First-principles data

crystal	space group	system	method	mean specific surface energy [J/m2]	isotropic part of the mean tensile surface stress [N/m]
Ba$_4$InP$_4$ (barium indium phosphide)	P4$_2$/nmc, No. 137	(001) facet, terminated by In over 2 Ba and, on the other side, terminated by 2 Ba over 2 P	r2SCAN+rVV10	0.66	0.6
Ba3Bi4O12	Im-3m	(110) surface, ending in BaBi2O2 over 4 O and, on the other side, ending in 4 O over O	r²SCAN	1.24	-0.1
LaFe$_2$Al$_8$ intermetallic	Pbam, No. 55	(110) facet, terminated by 2 Al (out of 3 Al) over Al and, on the other side, terminated by Al over Al (out of 3 Al) and Al	r²SCAN	1.57	1.1
AuCu3-type LaPd$_3$	-	(110) facet, terminated by LaPd over 2 Pd and, on the other side, terminated by 2 Pd over LaPd	r²SCAN	1.43	0.8